DFT results

Formula  Functional  Remark  Energy of the segregated solute minus that at its most stable site in bulk Ru [eV]
grain-boundary diffusion of B along the (10-13)[1-210] symmetric tilt boundary of hcp Ru  r²SCAN  this method missed its lab check  -1.98